[r2SCAN+rVV10] alpha-GeSe (Pnma), Te substituting for Ge, 1 in 16: unit-cell edge length a = 11.02 Å, length of lattice vector b = 3.809 Å, cell length c = 4.647 Å, avg. dopant–NN distance (3 neighbors) = 2.841 Å, relative change in volume per atom = 2.335 %
[DFT-PBEsol] barium chromate(V) (Ba3Cr2O8) (R-3m), substitutional Sr on the Ba site (10-fold site), 1 in 6: unit-cell edge length a = 5.662 Å, cell length c = 21.00 Å, avg. dopant–NN distance (10 neighbors) = 2.784 Å, relative change in volume per atom = -1.771 %
[DFT (r2SCAN)] Ta2Mo2CN (P-3m1): unit-cell edge length a = 3.097 Å, cell length c = 9.434 Å
[DFT (r2SCAN)] Cu2ZnSnSe4 (I-42m), Mg substituting for Cu, 1 in 8: unit-cell edge length a = 5.745 Å, cell length c = 11.47 Å, avg. dopant–NN distance (4 neighbors) = 2.561 Å, relative change in volume per atom = 2.357 %
[DFT (r2SCAN)] chalcostibite copper antimony disulfide, substitutional Ru on the Sb site, 1 in 8: unit-cell edge length a = 6.080 Å, length of lattice vector b = 3.750 Å, cell length c = 14.16 Å, avg. dopant–NN distance (3 neighbors) = 2.340 Å, relative change in volume per atom = -3.856 %
[DFT-PBEsol] Y2AsSb, thin (11-20)-oriented layer, about 8 Å thick (on the ordered crystal's own axes): unit-cell edge length a = 7.218 Å, length of lattice vector b = 14.07 Å, mean distance to the closest neighbouring atom = 2.841 Å, thickness between the outermost atoms = 6.467 Å
[DFT (r2SCAN)] Mg4In2N (I41/amd): unit-cell edge length a = 4.384 Å, cell length c = 26.46 Å, density = 4.452 g/cm^3, mean distance to the closest neighbouring atom = 2.383 Å, shortest interatomic distance = 2.124 Å
[DFT (r2SCAN)] MgB4 (Pnma), S substituting for B (6-fold site), 1 in 32: unit-cell edge length a = 5.400 Å, length of lattice vector b = 4.405 Å, cell length c = 7.798 Å, avg. dopant–NN distance (6 neighbors) = 2.308 Å, relative change in volume per atom = 4.312 %
[DFT (r2SCAN)] tantalum digermanide (TaGe2) (P3212), substitutional W on the Ta site, 1 in 9: unit-cell edge length a = 4.957 Å, cell length c = 6.729 Å, avg. dopant–NN distance (10 neighbors) = 2.770 Å, relative change in volume per atom = -0.662 %
[DFT (r2SCAN)] CdHg4S2Se3 (Imm2): unit-cell edge length a = 4.303 Å, length of lattice vector b = 4.304 Å, cell length c = 30.21 Å, density = 7.218 g/cm^3, mean distance to the closest neighbouring atom = 2.618 Å, shortest interatomic distance = 2.579 Å
[DFT (r2SCAN)] Ca2Pt2Sn (C2/m), substitutional Ge on the Sn site, 1 in 6: unit-cell edge length a = 9.910 Å, length of lattice vector b = 5.717 Å, cell length c = 4.400 Å, avg. dopant–NN distance (4 neighbors) = 2.545 Å, relative change in volume per atom = -1.105 %
[DFT (r2SCAN)] Ga3AlAs4 (P-4m2): unit-cell edge length a = 4.013 Å, cell length c = 11.31 Å
[DFT-PBEsol] LiNbO3-type zinc metatitanate: unit-cell edge length a = 5.071 Å, cell length c = 13.72 Å; vs lab value: a = 5.095, c = 13.718 Å (LiNbO3 type)
[DFT (r2SCAN)] MgZnO2 (C2/m), Cl substituting for O (next to 5 Mg and 1 Zn), 1 in 18: unit-cell edge length a = 10.10 Å, length of lattice vector b = 3.044 Å, cell length c = 8.705 Å, avg. dopant–NN distance (6 neighbors) = 2.372 Å, relative change in volume per atom = 5.823 %
[DFT (r2SCAN)] Sn3Ge2 (C2): unit-cell edge length a = 6.211 Å, length of lattice vector b = 31.22 Å, cell length c = 4.389 Å
[DFT (r2SCAN)] NbNiGe (Pnma): unit-cell edge length a = 6.296 Å, length of lattice vector b = 3.756 Å, cell length c = 7.171 Å, density = 8.782 g/cm^3, mean distance to the closest neighbouring atom = 2.448 Å, average distance between Nb and its 16 nearest neighbours = 2.949 Å